transition-state theory on r2SCAN+rVV10 gives MoCl5 adsorbed on a full inhibitor layer of 2,2,6,6-tetramethyl-3,5-heptanedione (enol) (bound by Hthd + OH* → C11H19O2* + H2O; 1.4 per nm²) on a-SiO<sub>2</sub> slab with 4.1 surface OH per nm² (1.45 nm² cell, gas at 10 Pa) (remark: not checked against measurements; one patch of a glass that a learned potential made; the reference layer relaxed to a lower form; the slab has a lower form; with estimated vibrations) a log10 θ<sub>eq</sub> of the intact molecule at 400 °C, neglecting reactions of -8.6.
r2SCAN+rVV10//rev-vdW-DF2 gives the reaction cyclo[CH(O)CHCHCHCH]* → (Cp)* + O* on Rh(111) precovered with 9.9 O per nm² (1.01 nm² cell) (remark: not checked against measurements; the layer rearranges into a higher form than its reference, and a lower one may exist; the search may have missed a lower arrangement of the layer; the slab's lower magnetic state isn't used) a reaction energy for separately adsorbed reactants and products of -0.42 eV.
DD-r2SCAN gives Zn on Ga's site in wurtzite GaN [P63mc] (net spin 1 μB at charge 0 and 0 μB at charge -1) a charge-state transition level (0/-1) referenced to the VBM of 0.59 eV and a charge-state transition level (0/-1) under the CBM of 3.10 eV. In experiments on GaN (wurtzite, P63mc), the defect level above the valence band is 0.34 eV (for Zn, acceptor, Ga site).
r2SCAN predicts that an O atom (neighbours Ga at 1.86 Å (which has 4 O), Ga at 1.88 Å (4 O), Ga at 1.92 Å (4 O)) in amorphous mixed oxide of indium, gallium and zinc in the atomic proportions 1:4:1 (defect-free, quenched sample 2) (remark: not checked against measurements; a learned potential made the glass) has an O 1s binding energy shift in the initial-state approximation, relative to the O mean in the pristine film of 0.36 eV.
RPBE + transition-state theory with a kT/h prefactor predicts that oxygen vacancy near the a-HfO<sub>2</sub>/a-Al<sub>2</sub>O<sub>3</sub> interface (0.1 Å into the amorphous Al2O3 from interface 1, total charge 0, reaction: the O vacancy + H2 → 2 H on its cations) (remark: one path at one site in one model; more than one step, with one saddle converged; a lower spin state wasn't relaxed; not checked against measurements) has a decadic logarithm of the forward rate constant in 1/s, corrected for zero-point energy, at 125 °C of 1.7, a decadic logarithm of the forward rate constant in 1/s, corrected for zero-point energy, at 400 °C of 6.5, a common logarithm of the zero-point-corrected back-reaction rate in s⁻¹ at 125 °C of -8.9 and a common logarithm of the zero-point-corrected back-reaction rate in s⁻¹ at 400 °C of 0.3.
DD-RSH-CAM gives Ti on C's site in 4H-SiC [P63mc] (on the 2b site with 4 Si neighbours at a mean 1.88 Å) (remark: less sure for a partly filled d or f shell; this method missed its lab check) a charge-state transition level (0/-1) referenced to the VBM of 3.13 eV and a charge-state transition level (0/-1) under the CBM of 0.21 eV. Experimentally, SiC (4H, P63mc) has a defect level below the conduction band of 0.11 eV (for Ti, acceptor, electron trap, one of two levels) and a defect level below the conduction band of 0.16 eV (for Ti, acceptor).
LDA predicts that an SnS-type monolayer of SnTe (at +4% strain along the armchair axis with the other axis held, in a form with no polar shift, on the polar form's lattice) (remark: not checked against measurements) has an energy difference ΔE relative to the polar phase of 9.32 meV per 4-atom cell.
B2GP-PLYP-D3(BJ)//ωB97X-D3(BJ) predicts that the ionizing collision of an electron with a free TiOF<sub>2</sub> molecule producing TiOF + F⁺ + 2e (remark: not checked against measurements) has a minimum energy thermochemically required for the reaction at 0 K of 23.81 eV.
LAK on r2SCAN geometries gives an O atom (neighbours Ga at 1.83 Å (which has 4 O), Zn at 1.86 Å (4 O), In at 2.04 Å (5 O); 3.11 Å from the defect) at an O vacancy (charge 0; the missing O was bonded to 1 In and 3 Zn; nearest metals In at 1.2 Å, Zn at 2.0 Å, Zn at 2.4 Å, Zn at 2.8 Å and Zn at 3.3 Å) in amorphous In-Ga-Zn oxide (In:Ga:Zn = 3:1:1) (remark: such values missed their lab check; a learned potential made the glass) a ¹⁷O quadrupole coupling C_Q (eQV_zz/h) of 4.69 MHz and an electric field gradient asymmetry parameter of 0.28.
PBEsol predicts that TiO<sub>2</sub> (rutile) ((001) film at +0.5% biaxial strain, space group I212121) (remark: not checked against measurements; its symmetry isn't settled) has a lowest zone-centre optical mode frequency (24-atom cell, LO–TO splitting neglected) of 4 1/cm and a maximum zone-center optical frequency ω<sub>max</sub> for the 24-atom cell excluding LO-TO splitting of 788 1/cm.
PBEsol gives orthorhombic Nb<sub>4</sub>V<sub>2</sub>Si<sub>5</sub> [Ibam] (r2SCAN structure, axes c < a < b) a G/A (ballistic) across (111) of 0.417 ×10¹⁵ S/m².
r2SCAN gives the GSFE-curve midpoint (u/b = 0.5, b = 1/6[11-2]) on (111) in random fcc Cu<sub>0.25</sub>Au<sub>0.75</sub> (without segregation) (remark: rough) a normal displacement across the fault (positive for expansion) of 0.07 angstrom.
ωB97M-V//ωB97X-D3(BJ) gives the gas-phase dissociative electron attachment e⁻ + Ta(NEt)H3 → Ta(NEt)H2 + H⁻ (remark: not checked against measurements) a minimum energy thermochemically required for the reaction at 0 K of 2.66 eV.
ωB97M-V/C-PCM//B3LYP-D4 gives OH⁻ attack on the germanium model cluster GeH(GeH<sub>3</sub>)<sub>2</sub>-H in water with cleavage of the Ge–H bond (1 further explicit water, etchant at 1 mol/L, an alternative to the lowest path found, direct path with no adduct) (remark: this method missed its lab check; with so few waters the separated reactants lie too high, so the etchant seems too reactive; ωB97M-V's barriers for Ge and SiGe are far above those from measured etch rates) a maximum Gibbs energy rise from the reactants or any minimum to a later transition state at 25 °C of 104.1 kJ/mol.
PBEsol gives zb-AlN:Gd with Gd on 41.7% of cation sites (stress-free, one quasi-random Al28Gd20N48 cell) (remark: not checked against measurements) an a lattice parameter of 4.738 angstrom.
r2SCAN on r2SCAN+rVV10 geometries gives a freestanding Ga<sub>2</sub>O<sub>3</sub> membrane with (001) faces and 6 cation layers, taken from the β polymorph (C2/m) (indexed on a 12.2 × 3.0 × 5.8 Å cell, 2×1 cell, with 2 × (O replaced by 2 F) on each face per 37 Å² cell) (remark: not checked against measurements) a surface formation energy (mean of both faces, relative to the crystal and free HF and H2O at 0 K) of -0.34 J/m2, an energy relative to the bulk β (C2/m) phase and free HF and H2O at 0 K of -64.9 meV per cation, an E<sub>sub</sub> per substitution of 2 F for one O on the pristine slab, using HF and producing H<sub>2</sub>O (negative when energetically favoured) of -2.265 eV and an unsigned vacuum potential jump ΔV<sub>vac</sub> between opposite faces of 0.00 eV.